V$_{6}$SnGe in P$\bar{6}$m2
functional: PBEsol
a-axis lattice constant: 5.448 Å
c: 4.399 Å
density: 7.300 g/cm3
mean distance to the closest neighbouring atom: 2.591 Å

SnSi$_{3}$ in R3m
functional: GFN1-xTB (tight binding)
volume per atom: 24 Å³ per atom